## Co (space group Fm-3m), A step (close-packed, with a square microfacet) on the (111) surface, unreconstructed, one layer high, from the vicinal (557) surface with terraces 12.0 Å wide
r²SCAN+rVV10 on rescaled PBEsol geometries results
remark: this method missed its lab check
formation energy per step-edge period: 425 meV
step formation energy β per unit length: 171.7 meV/Å